Calculated properties

[r2SCAN meta-GGA] Al at the symmetric [12̄10] tilt grain boundary with (101̄3) boundary plane in hcp Ru, solute on the Ru site 3.6 Å away from the interface plane, boundary area of 0.67 nm² per solute atom (remark: this method missed its lab check): solute segregation energy, referenced to a substitutional site in bulk Ru (negative values favour segregation) = -0.01 eV